Simulation summary

Task: estimate the r²SCAN+rVV10 result for Fm-3m Pt(100) on Fm-3m CrN(100).
Answer: minimum atom–atom distance between film and substrate 2.09 Å and interface dipole potential 2.09 eV

Q: What does r²SCAN+rVV10 with HSE06 band edges give for IrAs3 (100) (Im-3) covered by Na (100) (Im-3m) (remark: this method failed a lab check: a barrier's change between two metals on one substrate)?
A: The n-type Schottky barrier height is 1.07 eV and the p-type Schottky barrier height is -0.338 eV.

Task: estimate the r²SCAN+rVV10 with HSE06 band edges result for SnS2 (0001) (P-3m1) covered by KCl (100) (Fm-3m).
Answer: valence band offset of KCl with respect to SnS2 0.0874 eV and conduction band offset of KCl with respect to SnS2 4.40 eV

Task: estimate the r²SCAN+rVV10 result for a Bi (0001) (R-3m)/Cu (111) (Fm-3m) stack.
Answer: work of separation per unit area 1.21 J m-2, minimum atom–atom distance between film and substrate 2.62 Å and work function of Bi minus that of Cu -0.804 eV

Q: What does r²SCAN+rVV10 give for a NbSe2 (0001) (P63/mmc)/W (110) (Im-3m) stack?
A: The work of separation per unit area is 2.14 J m-2, the minimum atom–atom distance between film and substrate is 2.54 Å and the work function of NbSe2 minus that of W is 0.786 eV.

Q: What does a dielectric-dependent hybrid + spin-orbit coupling give for Ba0.5Ca0.5HfO3/SrSnO3 on SrZrO3(001) (remark: this method failed a lab check: barrier for electrons)?
A: The conduction band offset of SrSnO3 with respect to Ba0.5Ca0.5HfO3 is -2.15 eV.

Q: What does r²SCAN+rVV10 with HSE06 band edges give for the Os (0001)/monolayer HfSe2 junction (remark: this method failed a lab check: a barrier's change between two contacts, against spectra)?
A: The n-type Schottky barrier height is 0.306 eV and the p-type Schottky barrier height is 0.830 eV.

Task: estimate the r²SCAN+rVV10 with HSE06 band edges result for monolayer MoxW1−xTe2 (x = 0.25) stacked on monolayer PbI2.
Answer: conduction band offset of Mo0.25W0.75Te2 with respect to PbI2 0.643 eV